DFT results

1. perovskite BaZrS$_3$ (Pnma, orthorhombic): PBEsol cell volume per atom 24.4 Å3/atom
2. fcc Al: PBEsol K$_0$ 83 GPa; vs observed: bulk modulus 70 GPa
3. ZrCu$_3$O$_4$ (P2/m, monoclinic), at a pressure of 1.5 GPa: WC cell volume per atom 12.2 Å3/atom
4. YP (Fm-3m), on the lattice of YAs: PBE K$_0$ 61 GPa
5. TiNbGe2 (Amm2): r²SCAN+rVV10 (remark: doubtful: it includes the strain energy of another functional's geometry) heat of formation -0.35 eV per atom
6. γ-PtBi$_2$, (0001) in-plane biaxial strain of -3%, no out-of-plane cell relaxation: WC electronic DOS in a window of about ±0.2 eV centered on the Fermi energy 0.359 states/eV per atom
7. Li$_2$BiAsF$_{12}$ (P-1, triclinic): PBEsol conduction-band effective mass 1.94 m₀
8. GaN (P-6m2, hexagonal): GFN1-xTB (tight binding) total energy per atom referenced to the wurtzite (B4) structure 589.0 meV/atom
9. Pb$_2$GeSe$_3$ (P3m1, trigonal), P3m1 ordered phase, 17% dissimilar pairs: PBEsol (remark: doubtful: the cells may differ in a second way, such as a distortion that only some of them made, so their differences needn't come from the stated change) nearest-neighbor distance averaged over all atoms 2.936 Å
10. YCl$_3$ (P6$_3$/m, hexagonal): GW (G₀W₀@PBE) theoretical E$_g$^dir 6.167 eV
11. AuScSn$_2$O$_6$ (Pmm2, orthorhombic), at a pressure of 7.5 GPa: PET-MAD-S 1.6 (machine-learned potential) cell volume per atom 12.5 Å3/atom
12. Ni$_7$Al$_2$Sn$_2$ (P-6m2, hexagonal): vdW-DF electronic DOS in a window of about ±0.4 eV centered on the Fermi energy 0.591 states/eV per atom